At the the study of adsorption in BEEF-vdW (on RPBE's structures) level, the (100) surface of MnPdTe4 (C2/m) shows a Bayesian error estimate for the OOH adsorption energy (BEEF-vdW) of 0.53 eV.